Crystal; Symmetry; System; Theory; Result
Co5CuAl4; P4/mmm; at 5 GPa; PBEsol+SOC; "D(E) averaged from about 0.2 eV below to about 0.2 eV above E_F 0.679 states/eV per atom; maximum spin magnetic moment on a single atom 0.383 Bohr magnetons; maximum absolute site-resolved orbital moment m_orb 0.019 Bohr magnetons"
V4TiC5; R-3m; at 6 GPa; AM05; D(E) averaged from about 0.2 eV below to about 0.2 eV above E_F 0.409 states/eV per atom
Hf2Rh2GaAl; P-6m2; on the lattice of Ti2Rh2GaAl; hybrid DFT (HSE06); D(E) averaged from about 0.2 eV below to about 0.2 eV above E_F 0.344 states/eV per atom
cubic Ca1 Nb1 S3; Pm-3m; -; HISS; D(E) averaged from about 0.2 eV below to about 0.2 eV above E_F 0.221 states/eV per atom
tetragonal Bi1 Lu2 O2; I4/mmm; 2.5 GPa; OFR2; D(E) averaged from about 0.2 eV below to about 0.2 eV above E_F 0.110 states/eV per atom
trigonal C1 Ge4 Si1; P3m1; biaxially strained by -1% in the (0001) plane; SG4; "D(E) averaged from about 0.2 eV below to about 0.2 eV above E_F 0.211 states/eV per atom; ΔE vs. the undeformed cell 2.119 meV atom⁻¹; mean in-plane stress (negative in compression) -1.648 GPa"
monoclinic Cl6 Ga1 Ta2; C2/m; biaxially strained by -1.5% in the (001) plane, cell otherwise fixed; r²SCAN+rVV10; "D(E) averaged from about 0.2 eV below to about 0.2 eV above E_F 0.123 states/eV per atom; ΔE vs. the undeformed cell 3.441 meV atom⁻¹; mean in-plane stress (negative in compression) -1.362 GPa"
tetragonal Cu2 Rh1 Ti1; I4/mmm; [100] axis strained by +3%, remaining dimensions unchanged; BLYP; "D(E) averaged from about 0.2 eV below to about 0.2 eV above E_F 0.508 states/eV per atom; Fermi velocity averaged over the Fermi surface 3.392 10⁵ m/s; ΔE vs. the undeformed cell 7.521 meV atom⁻¹; axial stress under uniaxial loading (tensile positive) 5.655 GPa"